Computed values

thermal ALD of CoSi2 on Co/Si-terminated CoSi2(110) using Co2(CO)8 and then SiH3N(CH3)2, doses: 10 Pa for 2 s then 100 Pa for 10 s, with 5 s purges by a mean-field microkinetic model on r²SCAN+rVV10//rev-vdW-DF2 (worse than guessing on published processes) (remark: this model missed its lab check; growth from the precursor alone may be false; the model has no sink for the precursor's carbon, so any that stays limits growth; saturation is unsure, as dense layers rebuild the surface; no growth of CoSi2, with solid C favoured; that may be false, as this functional puts deposition too far uphill) => net growth per cycle of cobalt at a deposition temperature of 100 °C 0.0093 atoms/nm², net growth per cycle of silicon at a deposition temperature of 100 °C 0.00 atoms/nm²
thermal ALD of cobalt films on Co(0001) from Co(CO)3(NO), with H2O as the second reactant, doses: 10 Pa for 2 s then 100 Pa for 10 s, with 5 s purges by a mean-field microkinetic model on rev-vdW-DF2 (worse than guessing on published processes) (remark: this model missed its lab check; may miss an oxide, with no Hubbard U; the model has no sink for the precursor's carbon, so any that stays limits growth; unlimited, CVD-like growth from an endless supply of gas, with solid CoN (which is unstable to its elements at 300 °C, and so stands for an impure film) favoured) => net growth per cycle of cobalt at a deposition temperature of 300 °C 28 atoms/nm², net growth per cycle of cobalt at a deposition temperature of 400 °C 1700 atoms/nm²